First-principles data

DFT-PBE predicts that MgZnSe2 (R-3m) has a lowest optical phonon at the zone centre (negative if imaginary) of 38.46 cm⁻¹.

PET-OMat-S (machine-learned potential) predicts that Fe2RuPd (Pmmm) has a lowest optical phonon at the zone centre (negative if imaginary) of 104.5 cm⁻¹.

DFT-r2SCAN predicts that C1 P2 Th1 (R-3m, #166) has a lowest optical phonon at the zone centre (negative if imaginary) of -305.3 cm⁻¹.

SevenNet-0 (machine-learned potential) predicts that hexagonal close-packed Ir has a lowest optical phonon at the zone centre (negative if imaginary) of 68.68 cm⁻¹.

DFT-PBEsol gives ordered Hg0.25Zn0.75S (P-4m2, #115) ((001) in-plane biaxial strain of +2.4%, no out-of-plane cell relaxation) a lowest optical phonon at the zone centre (negative if imaginary) of 36.12 cm⁻¹.

Tersoff (force field) predicts that ordered Si0.5Ge0.5 (Pm, #6) (-3% [001] uniaxial strain) has a lowest optical phonon at the zone centre (negative if imaginary) of 111.4 cm⁻¹.

DFT-PBEsol gives Al2 In1 N4 Sc1 (I-4, #82) (ε_biax = -1% in the (001) plane) a lowest optical phonon at the zone centre (negative if imaginary) of 181.7 cm⁻¹, a mean electronic relative permittivity of 5.992, a long-wavelength refractive index (mean over directions) of 2.448 and a birefringence (extraordinary less ordinary index) of -0.053.

PET-OMat-S+D3(BJ) (machine-learned potential) gives N5 Sc3 Y2 (I4/mmm, #139) a lowest optical phonon at the zone centre (negative if imaginary) of 104.6 cm⁻¹.